formula; space group; method; result
Ba2HTeO6; P1; DFT-HSE06; max abs(m) in O atomic spheres 0.48 Bohr magnetons
TiPuK₂Te₄; P2/m; r2SCAN+rVV10; "calculated direct band gap 0.41 eV; calculated fundamental gap including spin–orbit effects 0.00 eV"
Fe₂CdI₈; C2/m; r2SCAN+U+rVV10; "E above hull 84 meV atom⁻¹; crystallographic density Dx 4.81 g/cc; formation energy with SOC -0.335 eV per atom"
Y4C2SbS; P-6m2; DFT-r2SCAN; electronic density of states N(EF) with SO coupling 0.15 per eV per atom
La₂Ca₃Sb₃O₁₄; C2/m; DFT-r2SCAN; "Ca 3d PDOS at EF (states/eV/Ca atom) 0.044; La 5d PDOS at EF (states/eV/La atom) 0.028; La 4f PDOS at EF (states/eV/La atom) 0.061; Sb 5s PDOS at EF (states/eV/Sb atom) 0.001; Sb 5p PDOS at EF (states/eV/Sb atom) 0.003; O 2p PDOS at EF (states/eV/O atom) 0.42"
AlIn₄Ag₃Sr₂; P4̄m2; DFT-r2SCAN; "electric field gradient Vzz at Sr 2.43 ×10²¹ V/m²; asymmetry parameter of the electric field gradient at Sr 0.32; absolute value of the nuclear quadrupole coupling constant of strontium 17.9 MHz; frequency of the uppermost Sr NQR line 2.97 MHz; electric field gradient Vzz at Al -0.99 ×10²¹ V/m²; asymmetry parameter of the electric field gradient at Al 0.00"
IrTiSe₄; C2/m; r2SCAN+rVV10; "elastic modulus c11 40.9 GPa; elastic modulus c12 27.6 GPa; elastic modulus c13 26.2 GPa; elastic modulus c22 134 GPa; elastic modulus c23 17.9 GPa; elastic modulus c33 113 GPa"
RhNiFe₆; Cmmm; DFT-r2SCAN; "lightness in the CIE L*a*b* color space 79; CIE 1976 a* coordinate 1; CIELAB b* 2; metric chroma C*ab 2"
Y3Sc3IrGe2; Amm2; DFT-r2SCAN; "Y 4d orbital occupancy per atom 2.1; Y 4d-band center vs. EF (occupied states) -1.81 eV; Sc 3d orbital occupancy per atom 1.7; Sc 3d-band center vs. EF (occupied states) -1.74 eV; Ir 5d orbital occupancy per atom 8.0; Ir 5d-band center vs. EF (occupied states) -2.93 eV"
HfGeSe₆; C2/m; r2SCAN+rVV10; "mean Bader basin volume V_Bader of Hf 12.6 Å3; mean Bader basin volume V_Bader of Ge 17.9 Å3; mean Bader basin volume V_Bader of Se 27.9 Å3"
BaPd(NO2)4·H2O; P21/c; DFT-r2SCAN; "E above hull 90 meV atom⁻¹; cohesive energy 4.08 eV per atom; crystallographic density Dx 3.37 g/cc"
ordered Ga₀.₂₅Al₀.₇₅N; P4̄3m; DFT-r2SCAN; "shear modulus of elasticity 126 GPa; Young's modulus 315 GPa; Poisson ratio 0.25; crystallographic density Dx 4.03 g/cc; bulk modulus of elasticity 207 GPa; universal anisotropic index 1.2"
ordered ZnSnSb₀.₅P₁.₅; C2; r2SCAN+rVV10; "shear modulus of elasticity 38.3 GPa; Young's modulus 96.7 GPa; Poisson ratio 0.26; crystallographic density Dx 4.98 g/cc; bulk modulus of elasticity 67.8 GPa; universal anisotropic index 0.56"
IrPdB; P21/m; DFT-r2SCAN; "optical reflectivity R at 450 nm 45 %; optical reflectivity R at 550 nm 51 %; optical reflectivity R at 633 nm 54 %; optical reflectivity R at 650 nm 55 %"
Y₁₄Ge₄O₂₉F₅; P1; DFT-r2SCAN; ΔEf -3.25 eV per atom
VMn₂Na₂Se₄; C2/m; r2SCAN shifted to the HSE06 gap; "RI (λ = 589 nm, ⊥ ab plane) 2.43; real part of the refractive index for E ∥ b at 589 nm 2.60; a-axis refractive index at 589 nm 2.75"